First-principles data

orthorhombic Cu2ZnGaTe4 (Aem2) by r²SCAN -> density of states within about 0.4 eV of the Fermi level 0.380 states/eV per atom, energy relative to the I-42m order 10.40 meV/atom
orthorhombic RhNiCu2Al4 (Imm2) by SOGGA -> density of states within about 0.4 eV of the Fermi level 0.318 states/eV per atom